crystal  system  functional  remark  quadrupole coupling C_Q of ¹⁷O [MHz]
InGaZnO4 with an amorphous structure  O atom (bonded to 3 In and 1 Zn; 3.04 Å from the defect) at an O vacancy holding two H (charge 0; as two H on metals; the missing O was bonded to 2 In and 1 Zn; nearest metals In at 2.0 Å, In at 2.4 Å, Zn at 3.2 Å, Ga at 3.3 Å and Ga at 3.6 Å)  LAK on r2SCAN geometries  such values missed their lab check; a learned potential made the glass  -1.29